Calculated properties

(100) face of molybdenum with one tantalum atom incorporated substitutionally in its first atomic layer by BEEF-vdW on rescaled rev-vdW-DF2 geometries (remark: the same calculation in rev-vdW-DF2 missed its lab check on pure metals) => substitution energy (Ta taken from solid Ta, Mo returned to solid Mo) -0.27 eV, segregation energy (from the like site 4.6 Å deep, negative if this site is favored) 0.07 eV
gas-phase reaction Al(N(CH3)2)2F → Al(N(CH3)2)F + N(CH3)2 by CCSD(T)//PBE0-D3(BJ) (remark: not checked against measurements) => reaction enthalpy at 298 K 385.8 kJ/mol
free-standing ZrO2 slab (parent phase: polar orthorhombic Pca21, orientation: (100), cation layers: 2), polar axis c, with 2 H2O taken up on each face per 26 Å² cell by PBEsol on r²SCAN+rVV10 geometries (remark: not checked against measurements) => energy relative to the bulk monoclinic (P21/c) phase and free H2O at 0 K -102.8 meV per cation, energy of the crystal that it was cut from relative to the bulk monoclinic (P21/c) phase 52.3 meV per cation
phenol adsorbed on bare Rh(111), coverage 1.01 per nm², intact by rev-vdW-DF2 => shortest bond from adsorbate C to surface Rh 2.17 Å
the gas-phase reaction WBr5 + H2 → WHBr4 + HBr by CCSD(T)//ωB97M-V (remark: not checked against measurements; spin-orbit coupling is treated only roughly) => activation enthalpy at 298 K (one step, from separated reactants) 92.1 kJ/mol
wurtzite AlN with Ca on 8.33% of the cation sites and Zr on 8.33% of the cation sites, stress-free, one quasi-random Al40Ca4Zr4N48 cell, single domain by DFT (PBEsol) (remark: not checked against measurements) => piezoelectric constant e33 1.84 C/m², piezoelectric constant e31 -0.69 C/m², piezoelectric constant e15 -0.38 C/m², piezoelectric constant e31,f of a clamped film -1.50 C/m²
CoCp(CO)2 adsorbed on bare Co(0001), coverage 1.19 per nm², intact by rev-vdW-DF2 (remark: the same calculation in r2SCAN+rVV10 missed its lab check) => adsorption energy (negative if bound) -2.56 eV
P42/nmc tetragonal modification of HfO2, clamped to the polar phase's (001) plane at -3% biaxial strain, in its own lowest orientation by DFT (PBEsol) (remark: not checked against measurements) => computed band gap 4.4 eV